First-principles data

Crystal, Symmetry, Functional, Magnetic moment [μB per atom]
K2CdO2, "Pbcn, #60", PBE, 0.0
CaPt, "Cmcm, #63", PBE, 0.0
Gd2S3-type scandium sesquioxide, -, PBE, 0.0
OsNbO2(PO4)2, "P-1, #2", r²SCAN, 0.0
V2FeSi2, "P4/mbm, #127", r²SCAN, 0.0
Mg5Au2P4, P-42m, PBE, 0.0
LiNbO3, I4/m, r²SCAN, 0.0
Mg2MnO3, "P-3m1, #164", r2SCAN+U, 0.0